{"formula": "trigonal Sc₂Rh₃Zn", "sg": "P3̄m1, #164", "xc": "r2SCAN", "net spin moment [Bohr magnetons per atom]": 0.00}